1. reaction IrCp(CO)* → Ir(CO)* + (Cp)* on Si-terminated IrSi(011) (axes b < a < c): RPBE//rev-vdW-DF2 (remark: this method puts whole depositions too far uphill) reaction energy at infinite separation of the adsorbed species -0.45 eV
2. SiMe3Cl adsorbed on bare Si0.5Ge0.5(100), with buckled dimers (p(2×2)), coverage 0.82 per nm², reacted: split into SiC3H9 (on Ge) and Cl (on Si), 1 Si-Cl bond opened: HSE06-D3//r2SCAN+rVV10 (remark: the same calculation in r2SCAN+rVV10 missed its lab check; one random arrangement of the alloy; other products may be lower) reactive adsorption energy from the gas (negative if exothermic) -2.19 eV
3. unimolecular decomposition of MoO2FCl(g) to MoOFCl(g) and O(g): r2SCAN-D4//ωB97X-D3(BJ) (remark: not checked against measurements) dissociation energy at 0 K 6.52 eV
4. amorphous InGaZnO4 of low density (5.53 g/cm³), Zn atom (bonded to 5 O; to 4 O without the defect; 2.61 Å from the defect) at interstitial H (charge +1; as a hydroxyl; nearest metals Zn at 2.6 Å, In at 2.7 Å, In at 2.8 Å, Ga at 3.2 Å and Ga at 3.2 Å): HSE06 on r2SCAN geometries (remark: such values missed their lab check; a learned potential made the glass; includes a lasting rearrangement of the glass) ⁶⁷Zn quadrupole coupling constant (C_Q) -22.4 MHz
5. gas-phase reaction SnH2(NMe2)2 → SnH2(NMe2) + NMe2: r2SCAN-D4//PBE0-D3(BJ) (remark: not checked against measurements) bond dissociation enthalpy, ΔH_298 205.2 kJ mol⁻¹
6. dissociative electron attachment to gas-phase MoHF4 yielding F⁻ and MoHF3: B2GP-PLYP-D3(BJ)//ωB97X-D3(BJ) (remark: not checked against measurements) reaction threshold energy from thermochemistry at 0 K 0.48 eV
7. the aqueous cleavage of the Si-Ge bond of SiH(OH)2-GeH3 (a cluster model of SiGe) by OH⁻, 3 further explicit waters, etchant at 1 mol/L, associative path: ωB97M-V/SMD//B3LYP-D4 (remark: this method missed its lab check; ωB97M-V's barriers for Ge and SiGe are far above those from measured etch rates) Gibbs energy of activation at 25 °C taken as the largest increase from the reactants or any preceding minimum 45.3 kJ mol⁻¹, common logarithm of the transition-state theory (TST) rate per bond per second in 1 molar etchant at 25 °C 4.9, log_10 of the second-order transition-state theory rate constant per bond in M⁻¹ s⁻¹ (25 °C, dilute limit) 6.6
8. Ta3N5 (No. 63), C on the N site, Wyckoff position 4c, coordinated by 4 Ta at an average distance of 2.14 Å: DFT-r2SCAN Bader charge of the C atom in charge state +5 0.63 e, Bader charge of the C atom in charge state -1 -1.77 e
9. anatase TiO2 (I41/amd), interstitial H: r2SCAN with HSE06 band edges max. stable charge state q 1 e, minimum stable charge q_min 0.00 e
10. the gas-phase dissociative electron attachment e⁻ + IrCp(SMe2) → Ir(SMe2) + Cp⁻: r2SCAN-D4//ωB97X-D3(BJ) (remark: not checked against measurements; a ground state's spin is unsure) reaction threshold energy from thermochemistry at 0 K 1.79 eV
11. short-circuited IrO2(100)/Hf0.5Zr0.5O2(001)/IrO2(100) capacitor with a polar Pca2_1 film and O-terminated electrodes, 8 cation planes thick, ordered alloy, rutile IrO2 strained to fit the film, abrupt single-domain model, polarization counted from cubic fluorite, polarized from bottom to top, with one O vacancy in the outermost layer at the bottom interface, one per 79 Å², neutral cell: RPBE on r2SCAN+rVV10 geometries (remark: not checked against measurements; includes a change in the film far from the defect; the film became distorted at an interface) defect formation energy of the vacancy (chemical potential from O2 at 0 K, no correction applied) 1.80 eV
12. Pca2₁ Hf0.5Zr0.5O2 with 6.25% Y on cation sites, compensated by vacancies on 1.56% of O sites, epitaxially strained to the (001) plane of the polar phase at +2% biaxial strain, in its own lowest-energy orientation, single Hf15Zr15Y2O63 SQS: r2SCAN+rVV10 effective coordination number (ECN) of O 3.3, mean bond distance of O to its bonded neighbours 2.148 Å